TASK run on TiSnPtS6 in R3, rhombohedral, +2% equibiaxial strain in (0001), other strain components zero (remark: doubtful) finished: mean electron effective mass = 1.43 m_e
DFT-r2SCAN run on SbCl5 in P6_3/mmc, hexagonal (remark: doubtful: it includes the strain energy of another functional's geometry) finished: formation energy = -0.83 eV/atom
DFT-PBEsol run on KFeSe2 in C2/c, monoclinic, ε_biax = +0.75% in the (001) plane (remark: doubtful: the gap is so narrow that the bands may be inverted) finished: mean electron effective mass = 2.15 m_e
RPA@r²SCAN run on TiV2C2 in Immm finished: formation energy = -0.65 eV/atom
DFT-HSE06 run on ordered Mg0.5Cd0.5Se in P4/mmm, tetragonal finished: calculated smallest direct gap = 1.449 eV
DFT-r2SCAN run on La4SeS4 in C2/m finished: calculated band gap = 0.00 eV
DFT-PBEsol run on Na3CrI6 in P-31c, trigonal finished: shear modulus (Hill average) = 4.73 GPa, Young's modulus (Hill average) = 12.74 GPa, elastic constant C11 = 20.34 GPa, elastic constant C12 = 13.07 GPa, elastic constant C13 = 9.83 GPa, elastic constant C33 = 19.48 GPa
Stillinger-Weber (force field) run on Cd2Hg2SSe3 in P3m1, trigonal finished: shear modulus (Hill average) = 26.17 GPa, Young's modulus (Hill average) = 67.90 GPa, elastic constant C11 = 93.45 GPa, elastic constant C12 = 39.80 GPa, elastic constant C13 = 35.12 GPa, elastic constant C33 = 95.93 GPa
DFT-r2SCAN run on SnPb2STe2 in Imm2, orthorhombic finished: mean electron effective mass = 0.16 m_e
PET-OMat-S (machine-learned potential) run on LaLu5Ru4Ni2 in I4/mmm finished: elastic constant C44 = 33.83 GPa, Poisson's ratio (Hill average) = 0.314, longitudinal speed of sound in a polycrystal = 3.841 km/s, transverse speed of sound in a polycrystal = 2.002 km/s, elastic Debye temperature = 250.4 K
DFT-r2SCAN run on SrMg5Te6 in C2/m, monoclinic finished: density = 4.785 g/cm³, mean distance to the nearest neighbour = 2.934 Å, lattice constant a = 7.454 Å, lattice constant b = 12.93 Å, lattice constant c = 7.444 Å, β of the conventional cell = 109.5 °
PBEsol+DMFT run on CoPt3Ni4 in C2/m, monoclinic finished: largest lasting moment of a d shell in the paramagnet = 1.511 μB, largest instantaneous moment of a d shell = 1.865 μB, mass enhancement of the quasiparticles = 3.022
DFT (LDA) run on Ta3W in Immm, orthorhombic, +5.4% [100]/[010] shear strain finished: density of states within about 0.2 eV of the Fermi level = 0.889 states/eV per atom, mean Fermi velocity = 5.228 10⁵ m/s, energy relative to the unstrained cell = 8.527 meV/atom, shear stress = 3.267 GPa
DFT-PBEsol run on Cs2KSnOF5 in I4mm finished: shear modulus (Hill average) = 17.09 GPa, Young's modulus (Hill average) = 43.71 GPa, elastic constant C11 = 55.82 GPa, elastic constant C12 = 30.95 GPa, elastic constant C13 = 17.34 GPa
r²SCAN+SOC run on Li3AcAs2 in P-3m1, trigonal finished: mean electron effective mass = 0.33 m_e
PBEsol+SOC run on wolframite-type NiWO4 finished: net magnetic moment = 0.33 μB/atom
DFT-PBEsol run on LiHgSeH in R-3m, rhombohedral finished: hole mass (harmonic mean over directions) = 0.322 m_e
DFT-PBEsol run on CeRuBiO in P4/nmm finished: lowest optical phonon at the zone centre (negative if imaginary) = 55.24 cm⁻¹
SCAN run on Sn3S in Pmm2, orthorhombic, ε_biax = +3% in the (001) plane (remark: doubtful: the k-mesh, or the interpolation on it, may be too coarse) finished: density of states within about 0.2 eV of the Fermi level = 0.380 states/eV per atom, mean Fermi velocity = 7.956 10⁵ m/s
DFT-HSE06 run on Pb7S3SeTe3 in R3m, rhombohedral finished: calculated band gap = 0.71 eV
BEEF-vdW run on CoPd2Ni6 in C2/m, monoclinic finished: density of states within about 0.2 eV of the Fermi level = 1.386 states/eV per atom, spin polarisation near the Fermi level = -78.74 %, largest spin moment on one atom = 1.874 μB
DFT (LDA) run on NiAl2 in Fm-3m finished: formation energy = -0.48 eV/atom
r²SCAN+rVV10 run on CuNCO in Cmcm, orthorhombic finished: volume = 12.4 Å³/atom
N12 run on Mn2Fe3Co2Ni3 in P4/mmm finished: density of states within about 0.2 eV of the Fermi level = 1.081 states/eV per atom, spin polarisation near the Fermi level = 7.81 %, largest spin moment on one atom = 2.255 μB